GaAs (F-43m) at a substitutional Ca doping level of 6.9×10²⁰ cm⁻³ (Ga-site dopant fraction x = 3.12%) (periodic charge-neutral doping, pristine r2SCAN lattice constants, SOC not included) was studied in LAK on r2SCAN geometries (remark: not checked against measurements), where its energy of the L valley above the CBM (undoped) equals 0.269 eV and its doping-induced shift of the L valley relative to the conduction band edge equals 0.024 eV.
An In atom (bonded to 6 O; 2.79 Å from the defect) at two interstitial H from a split H2 (charge 0; as one H on metal and a hydroxyl; the metals nearest to either H are Zn at 1.7 Å, Zn at 1.8 Å, Zn at 2.2 Å, In at 2.6 Å and In at 2.8 Å) in amorphous In-Ga-Zn oxide (In:Ga:Zn = 2:1:3) was studied in r2SCAN meta-GGA (remark: such values missed their lab check, which had only other elements; a learned potential made the glass), where its QCC C_Q for In-115 equals -358 MHz and its asymmetry η_Q of the quadrupole coupling tensor equals 0.34.
Within r2SCAN meta-GGA, an O atom (bonded to 4 Zn; 3.58 Å from the defect) at interstitial H (charge -1; as H on metal; nearest metals Zn at 1.6 Å, Zn at 1.7 Å, Zn at 2.5 Å, Zn at 3.0 Å and Ga at 3.0 Å) in amorphous oxide of Ga and Zn in the atomic ratio 1:5 (remark: not checked against measurements; a learned potential made the glass; usually not the lowest form at this charge; includes a lasting rearrangement of the glass; without the cell's charged background, about 0.2 eV higher per unit of positive charge; with the core hole its sign may differ) is found to have an O 1s XPS binding energy shift (initial-state approximation) referenced to the mean of all O sites in the defect-free film of -0.03 eV and an O 1s binding energy shift without final-state effects, relative to the same atom in the absence of the defect of -0.23 eV.
Within LC-ωPBE-D3(BJ)/SMD//B3LYP-D4, the aqueous cleavage of the Hf-O bond of Hf(OH)3-OHf(OH)3 (a cluster model of HfO2) by HF with H3O⁺ (3 further explicit waters, etchant at 1 mol/L, its parts already together, a path on which the metal first binds the new group) (remark: this method missed its lab check; the change with temperature is unreliable; the metal has fewer neighbors than in many solids, so may react far more easily than its film; the metal may hold too few waters; ωB97M-V's barriers on metals are below measured ones; forms with a further bridge, which can be much lower, were left out) is found to have a log10 k (Eyring, per bond, k in s⁻¹, 80 °C, 1 M preassociated etchant) of 4.6.
Within r2SCAN meta-GGA, the bcc Mo Σ11 (332)[11̄0] symmetric tilt grain boundary containing Hf (Mo substitutional site, 1.9 Å off the boundary plane, 1 solute/0.93 nm²) (remark: this method missed its lab check) is found to have an energy change on moving the solute from a substitutional site in bulk Mo to the segregation site of 0.48 eV.
Within r2SCAN+rVV10, the etch step (*O)3Si(OH) + HF(g) + HF(g) → (*O)2SiF(OH) + *OH + HF(g) (HF breaking the Si-O back bond, with a second HF as the proton's relay) on a-SiO₂ with 2.1 OSiMe3/nm² and 2.1 OH/nm² (initial coordination shell of the reacting Si: 4 O at 1.60, 1.61, 1.62 and 1.65 Å, scissile bond 1.60 Å, supercell area 1.45 nm²) (remark: not checked against measurements; one patch of a glass that a learned potential made; one site of one small amorphous model) is found to have a simultaneous adsorption energy of both reactant molecules (below zero when bound) of -1.18 eV, an overall reaction energy (isolated reactants to isolated products) of 0.42 eV, a ΔE_rxn (separated reactants → separated products, best site found) of -1.02 eV and an energy change on forming the adsorbed products from the separated reactants of -0.06 eV.
Fe on Ga's site next to Li on Ga's site in wurtzite GaN [P63mc] (charge -2, Cs symmetry, local vibrational mode: the 6th highest of 9, mainly a stretch of N-Li, in a phonon gap) was studied in r2SCAN meta-GGA (remark: its lab check passed, but had no case like this), where its Δω_harm (⁷Li → ⁶Li at the defect) equals 26.0 1/cm and its harmonic wavenumber shift Δν for ¹⁵N-for-¹⁴N substitution at one nitrogen atom 2.05 Å from the defect's lithium equals -6.8 1/cm.
Hf on In's site near the interface of amorphous HfO2 on amorphous In3GaZn2O8 (0.8 Å into the amorphous In3GaZn2O8 from interface 2, at a site bonded to 6 O) was studied in r2SCAN meta-GGA (remark: one site in one model; shallow levels aren't counted), where its q for E_VBM ≤ E_F ≤ E_CBM in a-In₃GaZn₂O₈ equals 1 e.
Within r2SCAN+rVV10, a (001)-oriented ferroelectric PbTiO₃ film (P4mm) sandwiched between short-circuited cobalt-terminated CoAl(001) electrodes (16 cation planes thick, ending in TiO2 below and PbO above, CsCl-type CoAl strained to fit the film, abrupt single-domain model, polarized away from the top interface, planes counted from the interface that the polarization points away from) (remark: not checked against measurements) is found to have a local cation–anion polar displacement normal to the interface at cation plane 1 of 0.43 Å, a local cation–anion polar displacement normal to the interface at cation plane 2 of 0.23 Å, a local cation–anion polar displacement normal to the interface at cation plane 3 of 0.40 Å, a local cation–anion polar displacement normal to the interface at cation plane 4 of 0.28 Å, a local cation–anion polar displacement normal to the interface at cation plane 5 of 0.38 Å and a local cation–anion polar displacement normal to the interface at cation plane 6 of 0.29 Å.
Within r2SCAN on HSE06 geometries, the F_O–N_O complex in anatase (titanium dioxide) (charge +1, spin 1/2, about Cs symmetry, nucleus: N with 3 Ti at 2.00 to 2.05 Å, part of the defect and with the most spin) (remark: this charge is never the stable one) is found to have a quadrupolar coupling constant C_Q for nitrogen-14 of 5.56 MHz and a spin-up minus spin-down electron count in the atom's Voronoi cell of 0.831 electrons.
Within r2SCAN+rVV10, the P21/c monoclinic phase of Hf₀.₅Zr₀.₅O₂ with Na dopants at 6.25% of cation sites and charge-neutralizing O vacancies at 4.69% of sites (zero stress, one Hf₁₅Zr₁₅Na₂O₆₁ special quasirandom structure (SQS)) is found to have a lattice angle β of 99.2 ° and a V per cation of 34.86 Å^3.
Al(CH₃)₃* → Al(CH₃)₂* + CH₃* on Cl-precovered (8.6 nm⁻²) Al/Sc-terminated Al₃Sc(111) (surface cell area 1.16 nm²) was studied in r2SCAN+rVV10//rev-vdW-DF2 (remark: this method puts whole depositions too far uphill; the layer rearranges into a higher form than its reference, and a lower one may exist), where its ΔE of reaction with adsorbates at infinite separation equals -0.56 eV.
Within r2SCAN+rVV10, an orthorhombic (Pca2_1) HfO₂(111) ferroelectric capacitor with Ru(0001) electrodes at zero bias (6 cation planes thick, hcp Ru strained to fit the film, abrupt single-domain model, polarization counted from cubic fluorite, with 1/2 F added for each outermost cation at its top interface, polarized toward the top interface, planes counted from the interface that the polarization points away from) (remark: not checked against measurements) is found to have a local cation–anion polar displacement normal to the interface at cation plane 1 of 0.16 Å, a local cation–anion polar displacement normal to the interface at cation plane 2 of 0.19 Å, a local cation–anion polar displacement normal to the interface at cation plane 3 of 0.18 Å, a local cation–anion polar displacement normal to the interface at cation plane 4 of 0.18 Å, a local cation–anion polar displacement normal to the interface at cation plane 5 of 0.18 Å and a local cation–anion polar displacement normal to the interface at cation plane 6 of 0.20 Å.
Cleavage along a (101̄0) plane doped with Mo at Ta sites in tantalum nitride (TaN) [P6̄m2] (WC-type, Mo at 2.95 atoms/nm² (1 per 4 primitive cells of the plane), neutral cell, cleavage between planes 1.70 Å apart, N outermost on one fracture face and Ta on the other) was studied in r2SCAN meta-GGA (remark: r2SCAN probably overstates the clean faces' magnetism), where its cohesive stress at a rigid separation of 0.25 Å equals 46.9 GPa, its cohesive stress at a rigid separation of 0.45 Å equals 58.2 GPa, its cohesive stress at a rigid separation of 0.65 Å equals 53.6 GPa, its cohesive stress at a rigid separation of 0.9 Å equals 43.7 GPa, its cohesive stress at a rigid separation of 1.4 Å equals 14.9 GPa and its cohesive stress at a rigid separation of 2.2 Å equals 2.52 GPa.
Within HSE06 ΔSCF on r2SCAN+rVV10 geometries, a surface In atom (bonded to 5 O; 1.5 Å below the adsorbate-free surface's top heavy atom) beside the adsorbed product of the step O-H* + GaEt3 → O-GaEt2* + C2H6 on hydroxylated bixbyite In₂O₃(111) surface with 3.4 bridging OH groups per nm² (surface concentration Γ = 0.56 nm⁻²) (remark: its lab check passed, but had no case like this; the product may have lower forms) is found to have a ΔBE(In 3d5/2) vs. the substrate peak of 0.55 eV.
Within TASK on r2SCAN geometries, Si₃Ge (P-4m2) containing 1.5×10²¹ Tl atoms/cm³ in place of 12.5% of the Ge atoms (ordered alloy, periodically repeated neutral dopants, lattice constants fixed at the undoped r2SCAN values, no SOC) (remark: not checked against measurements) is found to have a number of free holes contributed by each dopant atom of 1.
Within RPBE//r2SCAN+rVV10, the etch step (*Si)2(*SiI)SiI + H(g) → Si-H-Si, with the radical bridging the two atoms whose bond has parted (H• breaking the Si-Si back bond) on silicon (100) surface in the 2×1 reconstruction with one iodine atom at each end of every dimer (1.18 nm² surface cell) (remark: not checked against measurements; includes the strain of a crowded layer) is found to have a ΔE (separated reactants → product) of -0.91 eV.
Within r2SCAN meta-GGA, H interstitial in amorphous In-Si-O (In:Si = 14:1) (mean across samples) (remark: a learned potential made the glass; not checked against measurements; the RPA puts such levels lower in energy; some of its traps are shallow in r2SCAN, and may ionise in a larger cell) is found to have a defect level +1/-1 below E_C (positive = below the CBM), with each charge state at its minimum-energy site of -1.11 eV.
Al on La's site next to N on O's site in hexagonal La2O3 [P-3m1] (charge 0, spin 1/2, on the O site with 6 La at a mean 2.73 Å, about Cs symmetry, nucleus: O with 4 La at 2.36 to 2.48 Å, 4.75 Å from the atom with the most spin) was studied in r2SCAN on HSE06 geometries (remark: this charge is never the stable one; in a test radical the isotropic part was over 25% off the all-electron value), where its isotropic part of the ¹⁷O hyperfine tensor equals -10.2 MHz and its anisotropic part b of the ¹⁷O hyperfine interaction (A∥ = a_iso + 2b) equals -3.69 MHz.
Cu randomly substituted for Ni in nickel monoaluminide (NiAl) [Pm3̄m] (24% of Ni sites, equivalent to 11.8 per 100 total lattice sites, no thermal vibrations, isotropic average) was studied in PBEsol + Kubo-Greenwood, where its residual resistivity ρ_0 equals 6.3 μΩ·cm and its residual electrical resistivity normalized by defect concentration equals 0.53 μΩ cm per % of sites.
Within r2SCAN+rVV10, a shorted capacitor of wurtzite AlN (0001) on Pt(111) and under Ti-ended TiN(111) (8 cation planes thick, fcc Pt and rock-salt TiN strained to fit the film, abrupt single-domain model, polarized away from the top interface, planes counted from the interface that the polarization points away from) (remark: not checked against measurements) is found to have a PDOS of cation plane 7 at the Fermi level of 0.0038 per eV per cation and a PDOS of cation plane 8 at the Fermi level of 0.0080 per eV per cation.
Within rev-vdW-DF2//r2SCAN+rVV10, the reaction Cl(g) → Cl(surface) on Ta(110) surface carrying 6.5 adsorbed chlorine atoms per nm², with no termination before adsorption (0.92 nm² surface cell) (remark: r2SCAN+rVV10 missed its lab check) is found to have an average reaction energy from zero to this coverage of -4.69 eV.
The reaction Al(CH3)2* → AlCH3* + CH3* (decomposition of an adsorbed fragment; the group's CH3 moves to a surface Ge atom that is three or more bonds from its site, and its Al atom bonds to a surface Ge atom that is two bonds from its site) at the two atoms of one dimer (Ge-Al(CH3)2 and Ge-CH3) on otherwise bare Ge(001)-(2×1) (2.56 nm² surface cell) was studied in r2SCAN+rVV10 (remark: not checked against measurements; a state with two lone dangling bonds may have a lower, spin-polarized form), where its reaction energy equals -0.21 eV.
Within r2SCAN meta-GGA, interstitial Cl in amorphous InGaZnO4 (remark: a learned potential made the glass; not checked against measurements; a lower hop is often missed; one hop doesn't show how mobile it is) is found to have a std. dev. over sites of the minimum single-hop Cl migration energy, charge state -1 of 0.66 eV.
Within rev-vdW-DF2, CH2N(CH2)CH2 adsorbed on Pt(111) (remark: this method missed its lab check) is found to have a formation energy referenced to gas-phase CH₄, NH₃ and H₂ of 1.96 eV.
Ru_Ti at the coincidence-site interface between C54 TiSi₂(001) and 3C-SiC(111) terminated by Si (one solute in every 0.59 nm², 3:7 surface cells coincident, 10.7° twist, SiC lattice strained by 1.6% and 1%, axes ordered from a (shortest) to c (longest)) was studied in GGA-PBEsol (remark: the same calculation in r2SCAN missed its lab check; an idealized interface, with no sites tried inside the SiC), where its Rice-Wang strengthening energy per solute atom (positive = strengthening, negative = embrittling), solute remaining on the TiSi₂ surface equals 0.30 eV.
Within r2SCAN meta-GGA, an In atom (bonded to 5 O; 3.47 Å from the defect) at interstitial H (charge -1; as H on metal; nearest metals In at 1.8 Å, Ga at 2.5 Å, Zn at 2.7 Å, In at 3.0 Å and Ga at 3.1 Å) in a-InGaZnO (In:Ga:Zn = 3:2:1) (remark: not checked against measurements; a learned potential made the glass; usually not the lowest form at this charge; without the cell's charged background, about 0.2 eV higher per unit of positive charge; with the core hole its sign may differ) is found to have an In 1s XPS binding energy shift (initial-state approximation) referenced to the mean of all In sites in the defect-free film of -0.39 eV and an In 1s binding energy shift without final-state effects, relative to the same atom in the absence of the defect of 0.04 eV.
An O atom (bonded to 3 In; to 4 In without the defect; 2.84 Å from the defect) at an O vacancy with one H 3.9 Å away (charge +1; as H on metal; the missing O was bonded to 1 In and 3 Zn; the metals nearest to the vacant site are Zn at 2.0 Å, Zn at 2.1 Å, Zn at 2.4 Å, In at 2.5 Å and In at 3.0 Å) in a-InGaZnO (In:Ga:Zn = 3:1:1) was studied in HSE06 on r2SCAN geometries (remark: such values missed their lab check; a learned potential made the glass), where its oxygen-17 quadrupolar coupling C_Q equals 4.89 MHz.
Within DD-PBE0 on HSE06 geometries, the Na_Ga defect in zincblende gallium arsenide (charge -1, spin 1/2, about C3v symmetry, nucleus: Ga with 4 As at 2.45 to 2.46 Å, 4.2 Å from the atom with the most spin, mean of 3 alike) is found to have a spin-up minus spin-down electron count in the atom's Voronoi cell of -0.001 electrons.
Within r2SCAN meta-GGA, the Cl_O–Zr_Al complex in corundum (aluminum oxide) (lowest-energy structure taken separately for each charge) (remark: not checked against measurements) is found to have a relaxation volume in charge state +1 with the Fermi level at the valence band maximum of 22.6 Å^3 and a relaxation volume (charge state +1, electron reservoir at the CBM) of 30.6 Å^3.
One impact of a neutral 50 eV Ar atom on bare (1̄11)-oriented monoclinic HfO₂ surface (55° from the surface normal, b = 1.49 Å from O (0.6 Å below top) and b = 0.70 Å from Hf (0.9 Å below top), T_slab = 0 K) was studied in r2SCAN molecular dynamics (remark: not checked against measurements; one trajectory, not a mean), where its kinetic energy of the reflected argon atom equals 16.94 eV, its E_f/E_i of the scattered Ar equals 33.9 %, its Ar reflection angle (from the surface normal) equals 34 ° and its angular deflection of the scattered argon from its initial direction equals 122 °.
Within PBEsol ΔSCF on r2SCAN geometries, the S_O defect in β-gallium(III) oxide (charge +4, on the O site with 3 Ga at 1.84 to 1.94 Å, atom: S with 2 O at 1.58 to 1.59 Å and 2 Ga at 2.39 to 2.40 Å, part of the defect) (remark: such values missed their lab check, which had only other elements; metastable, as the same atoms form a lower defect) is found to have a S 2p core-level binding energy shift relative to substitutional S on the O site in charge state 0 of 5.77 eV.